{"compound": "TmTa₂Pt₁₅Sn₂", "space_group": "No. 123", "system": "(001) surface plane", "method": "the study of adsorption in HSE06+D4 (starting from r2SCAN's structures)", "adsorption energy of H by HSE06+D4 [eV]": -0.78, "adsorption energy of S by HSE06+D4 [eV]": -2.60, "adsorption energy of H less that of S by HSE06+D4 [eV]": 1.82}
{"compound": "Hf7Ge8", "space_group": "P21", "system": "(001) surface, slab: large", "method": "the study of adsorption in HSE06+D4 (starting from r2SCAN's structures)", "adsorption energy of H by HSE06+D4 [eV]": -0.57}
{"compound": "LiCu3MgSi2S7", "space_group": "Cc", "system": "(010) surface, slab: large", "method": "the study of adsorption in HSE06+D4 (starting from r2SCAN's structures)", "remark": "at this coverage", "adsorption energy of H by HSE06+D4 [eV]": -0.12}
{"compound": "ZnGa₂SiP₄", "space_group": "No. 121", "system": "(102) surface plane, slab: large", "method": "the study of adsorption in HSE06+D4 (starting from r2SCAN's structures)", "adsorption energy of H by HSE06+D4 [eV]": -0.16}
{"compound": "TiTa₂Ru₈Al₇", "space_group": "No. 65", "system": "(010) surface plane", "method": "the study of adsorption in HSE06+D4 (starting from r2SCAN's structures)", "adsorption energy of H by HSE06+D4 [eV]": -0.27, "adsorption energy of CO by HSE06+D4 [eV]": -0.72, "adsorption energy of H less that of CO by HSE06+D4 [eV]": 0.45}
{"compound": "Ti₂₈Au₁₂Si₂C₂₁", "space_group": "No. 2", "system": "(001) surface plane", "method": "the study of adsorption in HSE06+D4 (starting from r2SCAN's structures)", "adsorption energy of H by HSE06+D4 [eV]": -0.47, "adsorption energy of Cl by HSE06+D4 [eV]": -1.27, "adsorption energy of H less that of Cl by HSE06+D4 [eV]": 0.80}
{"compound": "Rb₂CoSe₂", "space_group": "No. 72", "system": "(010) surface plane", "method": "the study of adsorption in HSE06+D4 (starting from r2SCAN+rVV10's structures)", "adsorption energy of H by HSE06+D4 [eV]": 1.32}
{"compound": "CuAu₂Zn₂Ga", "space_group": "No. 164", "system": "(011̄1) surface plane", "method": "the study of adsorption in HSE06+D4 (starting from r2SCAN's structures)", "adsorption energy of H by HSE06+D4 [eV]": -0.05, "adsorption energy of CO by HSE06+D4 [eV]": -0.99, "adsorption energy of H less that of CO by HSE06+D4 [eV]": 0.94}
{"compound": "MgCd2O3", "space_group": "P-3m1", "system": "(01-12) surface, slab: large", "method": "the study of adsorption in HSE06+D4 (starting from r2SCAN's structures)", "remark": "at this coverage", "adsorption energy of H by HSE06+D4 [eV]": -0.18}
{"compound": "KMnS2", "space_group": "C2/c", "system": "(010) surface, slab: large", "method": "the study of adsorption in HSE06+D4 (starting from r2SCAN's structures)", "adsorption energy of H by HSE06+D4 [eV]": -0.29}
{"compound": "CdIn2GeP4", "space_group": "I-4", "system": "(100) surface", "method": "the study of adsorption in HSE06+D4 (starting from r2SCAN+rVV10's structures)", "adsorption energy of H by HSE06+D4 [eV]": -0.61}
{"compound": "ZnAl2SiAs4", "space_group": "Pmn21", "system": "(110) surface", "method": "the study of adsorption in HSE06+D4 (starting from r2SCAN's structures)", "adsorption energy of H by HSE06+D4 [eV]": 0.57}